DFT results

The (100) surface plane of tetragonal PtRuScSn (I-4m2, tetragonal) (t_film = 6.4 Å) was studied in r2SCAN+SOC, where its computed bandgap equals 0.00 eV.
Within vdW-DF3-opt1, the (100) surface plane of tetragonal FPRuSr (P4/nmm, tetragonal) (t_film = 4.0 Å) (remark: doubtful: the gap is so narrow that the bands may be crossed or inverted) is found to have a computed bandgap of 0.10 eV.
Within HSE06, the (0001) surface of CaMg3Cu3 (P63/m) (8.4 Å film) is found to have a computed bandgap of 0.00 eV.
monoclinic HfSe6TaZr (Cm, monoclinic) was studied in HSE06+D3(BJ), where its computed bandgap equals 0.00 eV.
Within HSE03, the (100) surface plane of tetragonal ordered Cd0.2Zn0.8O (I-4, tetragonal) (t_film = 3.7 Å) is found to have a computed bandgap of 2.40 eV.
A (110) film of NbRuRhAl (about 8 Å thick, with Ti for the outermost Al) was studied in HSE06, where its computed bandgap equals 0.00 eV.
monoclinic Ag3Cu3Ru2 (C2/m, monoclinic) was studied in PBEsol+DMFT, where its computed bandgap equals 0.00 eV.
A sheet of HfSTe (P21/m) (2 layers) was studied in LDA, where its computed bandgap equals 0.00 eV.